amorphous In-Zn oxide (In:Zn = 2:1), In atom (neighbours O at 2.07, 2.08, 2.09 and 2.13 Å; nearest metal Zn at 3.22 Å; 2.43 Å from the defect) at an O vacancy (charge +2; the missing O was bonded to 3 In; nearest metals In at 2.4 Å, In at 2.5 Å, Zn at 2.8 Å, In at 3.2 Å and In at 3.4 Å) by DFT-r2SCAN (remark: such values missed their lab check, which had only other elements; a learned potential made the glass; the sign means little, as η is near 1) => quadrupole coupling constant C_Q of ¹¹⁵In 136 MHz, quadrupolar asymmetry parameter η_Q 0.90
TiSi2 (Cmcm), W migration by the interstitial mechanism, axes a < c < b by RPBE on r2SCAN geometries (remark: not checked against measurements) => migration energy along [100] 2.12 eV, barrier to migration parallel to the (010) plane 2.13 eV, E_m (3D), upper bound 3.27 eV, highest saddle-point energy along the W diffusion path relative to bulk W 6.10 eV
Rh (Fm-3m), free-standing 1.67 nm diameter [110] nanowire, 43 atoms per repeat by DFT-r2SCAN (remark: not checked against measurements; magnetic here, unlike the bulk, perhaps spuriously) => excess energy with respect to bulk at 0 K 0.515 eV atom⁻¹, energy relative to bulk, normalised to the nominal surface area (T = 0 K) 2.51 J/m^2
zinc-blende InP (F-43m), interstitial H, charge 0, spin 1/2, about C3v symmetry, nucleus: P with 4 In at 2.55 to 2.56 Å, 6.49 Å from the atom with the most spin, mean of 3 alike by PBEsol on HSE06 geometries (remark: this charge is never the stable one) => spin density integrated over the atom's Voronoi cell 0.019 electrons
wurtzite aluminium nitride (P63mc, no. 186), pair made of H at an interstitial site and a substitutional Ga impurity at the Al site, charge 0, spin 1/2, about Cs symmetry, nucleus: N with 4 Al at 1.88 to 1.90 Å, 2.32 Å from the atom with the most spin by r2SCAN on HSE06 geometries (remark: this charge is never the stable one; in a test radical the isotropic part was over 25% off the all-electron value) => isotropic part of the nitrogen-14 hyperfine tensor 10.0 MHz, axial part b of the ¹⁴N hyperfine interaction (A∥ = a_iso + 2b) 3.28 MHz
clean W(110), reaction CCTBA → CO* + C11H10Co2O5* (dissociative adsorption), 1.13 nm² simulation cell by rev-vdW-DF2//r2SCAN+rVV10 (remark: r2SCAN+rVV10 missed its lab check on barriers; a higher saddle may lie on the way; the saddle may be that of another motion) => E_a (relative to the adsorbed state) 3.02 eV, transition state energy with respect to the isolated reactants -4.68 eV, activation energy for the back reaction 0.56 eV
elemental ruthenium (Fm-3m, no. 225), stretched along [110], otherwise unconstrained by DFT-r2SCAN => true stress at 1% elongation 4.88 GPa, true stress at 2.5% elongation 11.4 GPa
amorphous InGaZnO_x (In/Ga/Zn molar ratio 1/2/1), Ga atom (bonded to 4 O; to 5 O without the defect; 2.51 Å from the defect) at an O vacancy holding one H (charge +1; as H on metal; the missing O was bonded to 2 In, 1 Ga and 1 Zn; nearest metals Zn at 2.0 Å, In at 2.2 Å, In at 2.3 Å, Ga at 2.5 Å and In at 3.3 Å) by HSE06 on r2SCAN geometries (remark: such values missed their lab check; a learned potential made the glass) => ⁷¹Ga quadrupole coupling constant (C_Q) 13.2 MHz
Mo2C (Pbcn), F migration by the interstitial mechanism by DFT-r2SCAN (remark: not checked against measurements) => classical energy barrier to three-dimensional migration (no ZPE) 1.94 eV, zero-point-corrected energy barrier to three-dimensional migration 1.95 eV
monoclinic hafnium(IV) oxide, pair made of a substitutional Nb impurity at the Hf site and a substitutional C impurity at the O site, energetically preferred configuration in each charge state by DFT-HSE06 (remark: the supercell may bias an open shell's anisotropy; not checked against measurements) => linear strain dependence of the formation energy under in-plane biaxial tension on (001), defect charge +2, Fermi level pinned at the valence band edge 31 meV/%, strain coefficient of the formation energy for uniaxial stress along [100], tension positive, charge state q = +2, E_F = VBM 44 meV/%
polar Pca2_1 Hf0.5Zr0.5O2(001) slab between the (110) faces of two tungsten electrodes shorted together, 8 cation layers thick, ordered cation sublattice, bcc W matched to the film's in-plane cell, single-domain model with abrupt interfaces, polarization taken relative to cubic fluorite, Ta-substituted first electrode plane at the top interface, polarization pointing toward that interface by r2SCAN+rVV10 (remark: not checked against measurements) => electric field in the film perpendicular to the interfaces (positive in the polarisation direction) -0.5 MV/cm
dissociation of adsorbed SiH4 into adsorbed SiH3 and H on the I-covered, Si-terminated Mo3Si(110) surface (6.7 I nm⁻²), periodic surface cell of 1.35 square nanometres by harmonic transition-state theory on optB88-vdW//rev-vdW-DF2 (remark: the same calculation in rev-vdW-DF2 missed its lab check on clean surfaces' barriers; an adsorbed state may be short-lived; the layer rearranges into a higher form than its reference, and a lower one may exist) => log10 of the rate constant of the forward reaction in s⁻¹ at 200 °C 0.0, log10 of the rate constant of the forward reaction in s⁻¹ at 300 °C 1.8, log10 of the rate constant of the forward reaction in s⁻¹ at 400 °C 3.1
perovskite-phase SrHfO3 with 2 bismuth substituted for strontium and 1 strontium vacancy for every 8 formula units, unstressed, most stable arrangement identified, Pm space group by r2SCAN+rVV10 (remark: not checked against measurements) => Bi-site ECoN 5, maximum displacement d_max of Bi from its ideal site 0.49 Å, average length of the bonds to hafnium 2.077 Å, shortest Hf–ligand distance 2.006 Å, Hf-site ECoN 5.9, maximum displacement d_max of Hf from its ideal site 0.11 Å
Pt2Al3 (P-3m1, no. 164), isolated [10-10] nanowire with a diameter of 0.44 nm, made, 7-atom Al4Pt3 repeat unit, axial transport at 300 K by PBEsol + non-self-consistent spin-orbit coupling on rescaled r2SCAN geometries (remark: not checked against measurements; partly reconstructed from the ideal cut; gapped, so only thermal carriers conduct and the value is very unsure) => ballistic conductance G_b 0.0679 G₀, ballistic Landauer conductance per cross-sectional area G/A 0.0345 ×10¹⁵ S/m², ballistic conductance per area normalized to the bulk value 0.0727, σ/σ_bulk (same constant τ) 0.0289
reaction Cu(P(CH3)3)(acac)* → Cu(CH3C(O)CHC(CH2)O)(P(CH3)3)* + H* on Cu(111), acac: acetylacetonate by RPBE//rev-vdW-DF2 (remark: this method puts whole depositions too far uphill) => Δ_rE for separately adsorbed species 0.68 eV
adsorbate-free TiN(100), one impact of a neutral 5 eV H atom, 0 K slab, normal-incidence trajectory whose line lies 1.08 Å from N at the top and 1.12 Å from Ti 0.2 Å under the top, taken at the projectile's force maximum by RPBE on r2SCAN geometries (remark: not checked against measurements; one trajectory, not a mean; leaves out the loss to the electrons, which may be larger) => PE vs. resting slab + distant projectile 4.11 eV